According to HSE06, a Lu atom occupying a Hf lattice site (Lu_Hf) in monoclinic hafnium oxide (charge 0, spin 1/2, about C1 symmetry, nucleus: Hf with 7 O at 2.04 to 2.22 Å, 2.21 Å from the atom with the most spin) (remark: a lower, rearranged state exists; the isotropic part lacks core polarization) has an isotropic hyperfine coupling constant of ¹⁷⁷Hf of -14.7 MHz and an axial part (A∥ − A_iso)/2 of the ¹⁷⁷Hf hyperfine tensor of -0.68 MHz.